Simulation summary

r2SCAN-D4//ωB97X-D3(BJ) predicts that dissociative electron capture by gaseous SnH2(OH)2 to give SnH(OH)2 + H⁻ (remark: not checked against measurements) has a thermochemical reaction threshold ΔE(0 K) of 2.23 eV.

ωB97M-V//r2SCAN+rVV10 predicts that the ligand transfer F* + BCl3 → Cl* + BFCl2, which hands Cl to a top Si atom (originally bonded to 3 O and 1 F) on α-cristobalite SiO2(101) with 4.9 F per nm² (1.63 nm² cell) (remark: r2SCAN+rVV10 missed its lab check on barriers) has an E(TS) − E(adsorbed state) of 1.43 eV, a transition-state energy relative to the separated reactants of 1.08 eV, a reverse activation barrier relative to the adsorbed products of 1.52 eV and an overall barrier including desorption (largest rise from any state to a later one) of 1.43 eV.

optB88-vdW//r2SCAN+rVV10 gives the reaction MoF6 → MoF5* + F* at a full inhibitor layer of bis(dimethylamino)dimethylsilane (bound by SiMe2(NMe2)2 → SiC4H12N* + C2H6N*; 1.3 per nm²), less one molecule per cell, on bare W(110) surface (1.48 nm² supercell) (remark: not checked against measurements) a reaction energy before product desorption, relative to the separated reactants of -5.13 eV.

r2SCAN+rVV10 gives zb-Al0.75Sc0.25N:In with In on 12.5% of cation sites (cell and ions relaxed to zero stress, single Al30Sc12In6N48 SQS cell) (remark: not checked against measurements) a cell parameter a of 4.563 Å.

r²SCAN predicts that an O atom (neighbours In at 2.05 Å (which has 5 O), In at 2.08 Å (6 O), In at 2.12 Å (6 O); 3.73 Å from the defect) at an O vacancy (charge 0; the missing O was bonded to 2 In and 1 Ga; nearest metals Ga at 1.1 Å, In at 2.0 Å, In at 3.0 Å, Zn at 3.2 Å and In at 3.6 Å) in InGaZnO4 quenched into the amorphous state at 270 K ps⁻¹ (remark: such values missed their lab check; a learned potential made the glass; includes a lasting rearrangement of the glass) has a C_Q(¹⁷O) of 3.94 MHz and an EFG asymmetry parameter η of 0.42.

PBEsol on HSE06 geometries predicts that C on Al's site next to N on O's site in alpha-Al2O3 [R-3c] (charge -1, spin 1/2, about C1 symmetry, nucleus: Al with 5 O at 1.76 to 2.08 Å and 1 N at 1.99 Å, 2.96 Å from the atom with the most spin) (remark: this charge is never the stable one; the isotropic part lacks core polarization) has an isotropic component of the aluminum-27 hyperfine interaction of 79.0 MHz and a ²⁷Al anisotropic hyperfine constant b (A∥ = a + 2b) of 3.93 MHz.

harmonic transition-state theory on r2SCAN+rVV10//rev-vdW-DF2 predicts that the dissociation of Mo(N(CH3)2)4* into Mo(CH3NCH2)(N(CH3)2)3* and H* on Mo(110) with 14.3 preadsorbed Si atoms per nm² (surface cell area 1.75 nm²) (remark: the same calculation in rev-vdW-DF2 missed its lab check on clean surfaces' barriers; an adsorbed state may be short-lived; the surface itself rearranges) has a lg(k_rev/s⁻¹) at 300 °C, site-normalised, unit coverages of -3.6.

r2SCAN+rVV10 gives an SnS-type monolayer of GeS (at -4% biaxial strain, relaxed from a polar start) (remark: not checked against measurements) a lattice parameter (armchair) of 4.412 Å, a lattice parameter (zigzag) of 3.393 Å, a geometric thickness (between the outermost planes of atomic centers) of 2.66 Å, a ferroelectric displacement of the metal atoms in the armchair direction of 0.584 Å, a 2D normal stress along the armchair axis (tension positive, compression negative) of -2.06 N/m and a 2D normal stress along the zigzag axis (tension positive, compression negative) of -3.73 N/m.

PBEsol gives the band of the Ge-H stretch of GeH bonded to three Ge (4 modes per cell) at the reacting site before the step Ge-H* + Hf(NMe2)4 → Ge-Hf(NMe2)3* + HNMe2 on hydrogen-terminated germanium (100)-(2×1) with one hydrogen atom at each end of every dimer (cell area 1.3 nm²) (remark: not checked against measurements) a per-cell infrared absorption intensity for light polarized normal to the surface of 86 km/mol.

r2SCAN on r2SCAN+rVV10 geometries gives a slab model of the monoclinic Hf0.5Zr0.5O2 (-111) surface (P21/c, free-standing, 5 cation layers) (alternating Hf/Zr layers, coverage of 1 HF per 44 Å² surface cell on each side) (remark: not checked against measurements; sensitive to the arrangement of H) an absolute value of the vacuum-level discontinuity across the film of 0.08 eV.

HSE06 predicts that Fe on Si's site in diamond cubic Si [Fd-3m] (net spin 4 μB at charge 0 and 5 μB at charge -1) (remark: the spin is unsure; the carrier changes its orbital on the way; from an extrapolated curve; such barriers missed their lab check, and real ones can be far lower) has a ΔEb for hole capture, q = -1 (classical, from potential energy curves along the configuration coordinate) of 0.32 eV.

CCSD(T)//ωB97X-D3(BJ) predicts that dissociative electron attachment to gas-phase Te(OH)2 producing Te(OH)⁻ and OH (remark: not checked against measurements) has a thermochemical reaction threshold ΔE(0 K) of 1.09 eV.

transition-state theory on r2SCAN+rVV10 predicts that the reaction O-H* + MoF6 → O-MoF5* + HF (with that O pulled off the surface in the product's settled form) on a-TiO2 slab with 4.1 surface OH per nm² (1.46 nm² supercell, gas pressure 10 Pa) (remark: this method missed its lab check on sticking probabilities; a higher saddle may lie on the way; an unconfirmed saddle; one patch of a glass that a learned potential made; with estimated vibrations) has a log10 of net reaction events per site per second at 150 °C, disregarding competing reactions of 3.3, a log10 of net reaction events per site per second at 250 °C, disregarding competing reactions of 3.1, a log10 of net reaction events per site per second at 350 °C, disregarding competing reactions of 2.7 and a log10 of net reaction events per site per second at 450 °C, disregarding competing reactions of 2.4.

PBEsol (partly with r2SCAN force constants) + T-matrix and Boltzmann transport gives Si on the N site in 2H-AlN (charge state -1, free-carrier scattering neglected, directionally averaged) (remark: the same calculation in r2SCAN missed its lab check on dopants that give free carriers; the defect's scattering is probably a little low; the change in the bonds probably reaches beyond the atoms calculated) a threshold defect concentration (10% decrease in lattice thermal conductivity κ_lat, 300 K) of 3.4e+18 cm⁻³ and a threshold defect concentration (50% decrease in lattice thermal conductivity κ_lat, 300 K) of 5.4e+19 cm⁻³.

transition-state theory on r2SCAN+rVV10 predicts that the reaction [C2H3O2]* + Ru(tmm)(CO)3 → [C2H3O2]Ru(tmm)(CO)2* + CO (Ru(tmm)(CO)3 = tricarbonyl(trimethylenemethane)ruthenium) at a full inhibitor layer of acetic acid (bound by AcOH → C2H3O2* + ½ H2; 7.6 per nm²) on bare Ru(0001) (1.57 nm² cell, gas at 10 Pa) (remark: not checked against measurements; an unconfirmed saddle; with estimated vibrations) has an Ea(from adsorbed state, 250 °C) in the Arrhenius rate law of 2.29 eV, a log10 of the prefactor of the reaction from the adsorbed state in s⁻¹ at 250 °C of 12.5, a log10 k_fwd (k_fwd in s⁻¹, adsorbed reactant) at 250 °C of -9.6, a decadic logarithm of the reverse reaction rate constant, k in s⁻¹, at 250 °C of 7.0 and a log10 of the reactive sticking coefficient at 250 °C of -24.5.

r2SCAN-D4//ωB97X-D3(BJ) gives the gas-phase IrF6 + Zn(C2H5)2 ligand-exchange product complex before dissociation into Ir(C2H5)F5 and Zn(C2H5)F (2S + 1 = 4) (remark: not checked against measurements; strong spin-orbit coupling is left out) an enthalpy minus the summed enthalpies of the isolated reactants, all at 298 K of -310.3 kJ mol⁻¹.